PtIrCo (P3m1)
functional: PW91
remark: not the ground state
net spin moment: 0.6 Bohr magnetons per atom